Computed values

When a Zn atom (bonded to 3 O; to 4 O without the defect; 2.97 Å from the defect) at an O vacancy holding one H (charge -1; as H on metal; the missing O was bonded to 1 In, 1 Ga and 1 Zn; nearest metals Zn at 1.8 Å, In at 2.4 Å, Ga at 2.8 Å, In at 2.9 Å and Zn at 3.0 Å) in amorphous InGaZnO4 of low density (5.53 g/cm³) is calculated with r²SCAN (remark: not checked against measurements; a learned potential made the glass; metals trap two of the electrons, and in HSE06 such forms are almost never as stable as charge +1; includes a lasting rearrangement of the glass; without the cell's charged background, about 0.2 eV higher per unit of positive charge; with the core hole its sign may differ), the initial-state Zn 1s binding energy relative to the average for zinc in the defect-free film is 0.26 eV and the initial-state contribution to the Zn 1s binding energy shift, referenced to the same atom with no defect present is 0.13 eV.
We ran HSE06-D3(BJ)//r2SCAN+rVV10 on RuO4 adsorbed on a full inhibitor layer of benzotriazole (bound by benzotriazole + OH* → C6H4N3* + H2O; 2.1 per nm²) on amorphous SiO2 surface bearing 4.1 OH groups per nm² (1.45 nm² surface unit cell) (remark: not checked against measurements; one patch of a glass that a learned potential made; the slab has a lower form) and found that its molecular E_ads, negative for exothermic adsorption is -0.69 eV.